Calculated properties

gallium nitride (GaN), Mo in an interstitial position (Mo<sub>i</sub>), charge +3, spin 3/2, about Cs symmetry, nucleus: Ga with 4 N at 1.93 to 2.00 Å, 3.68 Å from the atom with the most spin, mean of 2 alike by HSE (remark: the isotropic part lacks core polarization) → smallest-magnitude principal value of the ⁶⁹Ga hyperfine tensor 14.2 MHz, ⁶⁹Ga A-tensor eigenvalue of intermediate magnitude 14.2 MHz, principal value of A(⁶⁹Ga) with the greatest magnitude 18.4 MHz
beta-gallium oxide (space group C2/m), Cl incorporated on the O sublattice adjacent to Mg incorporated on the Ga sublattice (Cl<sub>O</sub>–Mg<sub>Ga</sub>), charge +1, spin 1/2, on the O site with 3 Ga at a mean 1.91 Å and the Ga site with 6 O at a mean 2.00 Å, about C1 symmetry, nucleus: Ga with 4 O at 1.81 to 1.92 Å, 1.92 Å from the atom with the most spin by HSE (remark: the isotropic part lacks core polarization) → smallest-magnitude principal value of the ⁶⁹Ga hyperfine tensor -74.3 MHz, ⁶⁹Ga A-tensor eigenvalue of intermediate magnitude -79.5 MHz, principal value of A(⁶⁹Ga) with the greatest magnitude -82.5 MHz